With r2SCAN, we obtain for an O atom (bonded to 2 In and 1 Ga; 3.77 Å from the defect) at an O vacancy (charge +2; the missing O was bonded to 1 Ga and 2 Zn; nearest metals Zn at 1.9 Å, Zn at 2.0 Å, Ga at 2.2 Å, Zn at 3.3 Å and Ga at 3.5 Å) in InGaZnO4 (amorphous, low density, 5.24 g/cm³) (remark: such values missed their lab check; a learned potential made the glass; the sign means little, as η is near 1) a C_Q (e²qQ/h) of ¹⁷O of -3.63 MHz and a η (EFG) of 0.96.